orthorhombic BaPb (space group Cmcm) by r²SCAN -> ρ × λ 61.1 10⁻¹⁶ Ω m², best-axis resistivity scaling figure of merit ρ0 × λ 39.4 10⁻¹⁶ Ω m², (ρλ)_max (worst axis) 180.6 10⁻¹⁶ Ω m², spin polarization P of the electric current (P < 0 for minority spin) 0.00 %
tetragonal Zr3Si (space group P42/n) by r²SCAN -> ρ × λ 31.0 10⁻¹⁶ Ω m², best-axis resistivity scaling figure of merit ρ0 × λ 24.8 10⁻¹⁶ Ω m², (ρλ)_max (worst axis) 35.4 10⁻¹⁶ Ω m², spin polarization P of the electric current (P < 0 for minority spin) 0.00 %